Calculated properties

At the r2SCAN+rVV10 with HSE06 band edges level, monolayer ZrS3 on CoSi2(110) (remark: this method failed a lab check: a barrier's change between two contacts, against spectra) shows a φ_Bn of 0.157 eV and a φ_Bp of 1.867 eV.

According to r2SCAN+rVV10, P-3m1 HfSe2(0001) on top of R-3c Ga2O3(0001) has an ideal work of separation of 0.40 J/m2, a minimum interfacial distance of 2.90 Å and a potential step due to the interface dipole of -0.64 eV.

At the r2SCAN+rVV10 level, Cmcm Ca3VN3(010) on Pnnm RuP2(010) shows an ideal work of separation of 1.00 J/m2, a minimum interfacial distance of 2.85 Å and a potential step due to the interface dipole of -2.63 eV.

At the r2SCAN+rVV10 with HSE06 band edges level, Fm-3m PbS(100) on R-3 CaPdF6(11-20) shows a valence band offset of PbS with respect to CaPdF6 of 3.92 eV.

At the r2SCAN+rVV10 with HSE06 band edges level, P6422 TaSi2(10-11) on P-4m2 InGaSb2(100) [zincblende (110)] (remark: this method failed a lab check: a barrier's change between two metals on one substrate) shows a φ_Bn of -0.16 eV and a φ_Bp of 0.28 eV.

According to r2SCAN with HSE06 band edges, NiSb on CdSe(000-1) (remark: this method failed a lab check: a barrier's change between two contacts on one III–V crystal; this method failed a lab check: a barrier's change between two nitrides or other such compounds on Si or Ge) has a φ_Bn of 0.39 eV and a φ_Bp of 1.03 eV.

At the r2SCAN+rVV10 with HSE06 band edges level, a film of P4/nmm Ba2OTe(001) on Cmcm CaPtO3(110) shows a valence band offset of Ba2OTe with respect to CaPtO3 of 0.97 eV and a conduction band offset of Ba2OTe with respect to CaPtO3 of 0.27 eV.

At the r2SCAN+rVV10 level, Ccce AuSn4(010) on top of Fm-3m Al(100) shows an ideal work of separation of 1.50 J/m2, a minimum interfacial distance of 2.62 Å and a work function difference (AuSn4 minus Al) of -0.15 eV.